| crystal | space group | method | calculated VBM–CBM gap [eV] |
|---|---|---|---|
| CaBi2O4 | C2/m | DFT-HSE06 | 2.80 |